Computed values

the first transition state in the aqueous cleavage of the Si-N bond of Si(NH2)3-N(CH3)SiH3 (a cluster model of SiCN) by OH⁻, 3 further explicit waters, etchant at 1 mol/L, associative path; at this point: Si-O forms | B3LYP-D4/C-PCM | Si-N bond distance (bond to the leaving group): 1.774 angstrom | magnitude of the unstable-mode frequency: 141 cm⁻¹ | incipient Si–O bond length: 2.474 angstrom | entering group–reaction centre–leaving group angle: 178 degrees
rearranged clean β-Si3N4(0001) following N → 3 Cl substitution at 0.7 sites/nm², 1.50 nm^2 surface supercell | r2SCAN+rVV10 (remark: a rebuilt layer, which a real surface needn't reach) | ⟨q_Bader⟩ before modification, surface Si sites taking up 1 added Cl: 3.07 e | mean atoms-in-molecules (AIM) Bader charge after the modification for surface Si having 1 added Cl in its coordination shell: 3.16 e | mean Si–N back-bond length before modification, for back bonds that stay intact, surface Si bonded to 1 of the added Cl: 1.768 angstrom | mean Si–N back-bond length after modification, intact back bonds of surface Si bonded to 1 added Cl: 1.734 angstrom
TaH adsorbed on Si-terminated TaSi2(10-12) | rev-vdW-DF2 (remark: the surface itself rearranges) | smallest bond length between Ta of the adsorbate and Si of the surface: 2.50 angstrom | minimum Ta-Ta bond length between adsorbate and surface: 2.71 angstrom | smallest bond length between H of the adsorbate and Ta of the surface: 1.91 angstrom | Ta–H bond length in the adsorbate: 1.94 angstrom
one added water molecule (whole or as two hydroxyls) in amorphous Ga-Zn oxide (Ga:Zn = 5:1), at a site beside a void where it rests at charge 0 as two hydroxyls, with O bonded to Ga at 1.93 Å, Ga at 2.10 Å, and O bonded to Ga at 1.90 Å, Ga at 1.97 Å, Fermi level at the conduction band minimum, against water vapour | DFT (r2SCAN) (remark: a learned potential made the glass; not checked against measurements, and a related check on crystals missed; without dispersion; one site in one model) | defect formation energy E^f[X^q] for q = 0: -0.16 eV
Al (Fm-3m), Ti-B pair (Ti on Al's site and interstitial B), 108-site supercell, 3.18 Å apart, sharing 3 host neighbours, B beside 6 Al | RPBE on rescaled r2SCAN geometries (remark: not checked against measurements; takes r2SCAN's k-mesh correction, which is too large for this functional; the interaction reaches far, so further shells and periodic images may matter) | binding energy (positive for attraction): -0.233 eV
gaseous TeHF⁺, doublet, cation of: fluorohydridotellurium | ωB97X-D3(BJ) | ZPVE: 0.226 eV
gas-phase dissociation V(O)Me2 → V(O)Me + CH3 | PBE0-D3(BJ)//ωB97X-D3(BJ) (remark: not checked against measurements) | dissociation energy at 0 K: 2.43 eV
the gas-phase dissociative ionization e⁻ + BaS → Ba + S⁺ + 2 e⁻ | PBE0-D3(BJ)//ωB97X-D3(BJ) (remark: not checked against measurements) | thermodynamic threshold energy at 0 K: 15.02 eV
Hf2Au (I4/mmm), r2SCAN structure | LAK | ballistic-limit conductance per cross-sectional area, current crossing the (001) plane: 0.256 ×10¹⁵ S/m² | ballistic-limit conductance per cross-sectional area, current crossing the (100) plane: 0.352 ×10¹⁵ S/m² | ballistic-limit conductance per cross-sectional area, current crossing the (110) plane: 0.385 ×10¹⁵ S/m² | ballistic-limit conductance per cross-sectional area, current crossing the (101) plane: 0.346 ×10¹⁵ S/m² | ballistic-limit conductance per cross-sectional area, current crossing the (111) plane: 0.381 ×10¹⁵ S/m²
amorphous Ta2O5 with 4.7 OH per nm², (1-ethyl-1,4-cyclohexadiene)(ethylbenzene)ruthenium adsorbed, 1.27 nm² cell | rev-vdW-DF2//r2SCAN+rVV10 (remark: not checked against measurements; one patch of a glass that a learned potential made; the slab has a lower form) | adsorption energy for molecular (undissociated) adsorption, negative if favourable: -1.26 eV
bilayer of α-In2Se3-type In2S3 (fourfold side up) on α-In2Se3-type In2S3 (fourfold side down) midway between AbBcA BaCcB and AbBcA CbAaC stacking, planes listed from the bottom, A/B/C for anions, vertical displacement field given as D/ε0, positive values point upward, atomic coordinates frozen | r2SCAN+rVV10 (remark: not checked against measurements) | energy relative to AbBcA BaCcB stacking at 2 V/nm: 21.37 meV per unit cell
Mo((CH3)3CN)2(CH3NCH2)(N(CH3)2) adsorbed on Mo(111) | optB88-vdW//rev-vdW-DF2 (remark: the same calculation in rev-vdW-DF2 missed its lab check) | formation energy relative to Mo(s), CH4(g), NH3(g) and H2(g): 5.20 eV